| formula | space group | system | functional | remark | minimum optical phonon frequency ω_min at the Γ point (imaginary modes negative) [cm^-1] |
|---|---|---|---|---|---|
| Li2CdSiS3Te | Cm | - | PET-MAD-S 1.6 (machine-learned potential) | - | 60.79 |
| rhombohedral Rb3K2LiAs2 | R-3m | - | PBEsol | - | 38.16 |
| tetragonal V5Pd | P4/mmm | - | PET-OMAD-S (machine-learned potential) | - | 68.92 |
| Nb4CoPt3Si4 | Pm | - | MACE-MPA-0 (machine-learned potential) | - | 88.54 |
| CoCu7 | Fm-3m | - | EAM (force field) | not the ground state | 105.8 |
| rhombohedral InGa3BP5 | R3m | - | PBEsol | - | 47.80 |
| tetragonal TaCoNi2 | P4/mmm | - | PBEsol | - | 156.5 |
| CdBr2 | - | sheet | LDA | - | 80.52 |